DFT results

[OFR2] potassium chromium oxide (K3CrO8) (I-42m, tetragonal), neutral vacancy on the potassium sublattice (V_{K}) (8-fold site), 24-atom simulation cell, with respect to the elemental phases (remark: doubtful: it includes the strain energy of another functional's geometry): defect formation enthalpy ΔHf = 3.58 eV
[HSE06] francium zinc arsenide (FrZnAs) (P-6m2, hexagonal), gallium substitutional on zinc (Ga_{Zn}), on 1 of 12 sublattice sites: computed maximum gap around the Fermi energy = 0.632 eV, computed gap between the highest occupied and lowest unoccupied levels = 0.000 eV